Simulation summary

## HfTaS₂Te₂ (P3m1)
r2SCAN results
remark: doubtful: it includes the strain energy of another functional's geometry
formation energy per atom: -1.04 eV per atom

## RbK2Cl3 (Immm)
LDA results
remark: doubtful: it includes the strain energy of another functional's geometry
formation energy per atom: -2.10 eV per atom

## TiVWFe₇Co₂ (Cm)
PBEsol results
formation energy per atom: -0.09 eV per atom

## Mg5Au3 (I4/mcm)
r2SCAN+SOC results
remark: doubtful: it includes the strain energy of another functional's geometry
formation energy per atom: -0.56 eV per atom

## KAuSe (Cmcm)
TPSS results
remark: doubtful: it includes the strain energy of another functional's geometry
formation energy per atom: -0.69 eV per atom

## TaAgS2 (P63/mmc)
HSE06 results
remark: doubtful: it includes the strain energy of another functional's geometry
formation energy per atom: -0.91 eV per atom

## Y₂Sb (P4/nmm)
OFR2 results
remark: doubtful: it includes the strain energy of another functional's geometry
formation energy per atom: -0.92 eV per atom

## Zr2Ta3Ge4 (P21/c)
BEEF-vdW results
remark: doubtful: it includes the strain energy of another functional's geometry
formation energy per atom: -0.57 eV per atom